Computed values

compound; space group; theory; ΔE(f → empty bands) in the Hubbard-I limit [eV]
As1 S4 Sm1 Sr4; I4/m; DFT (PBEsol); 6.6
H2 O6 P2 U1; P-3m1; DFT (PBEsol); 5.5
Sm3Ru4Ge13; Pm-3n; DFT (PBEsol); 5.4
Cl2 Dy1 I1; C2/m; DFT (PBEsol); 6.0
Ce4 Si3; I-43d; DFT (PBEsol); 1.3
Ge5 Pr2 Ru3; P4/mnc; DFT (PBEsol); 3.6
Al1 Li2 O4 Pr1; I-42m; DFT (PBEsol); 5.4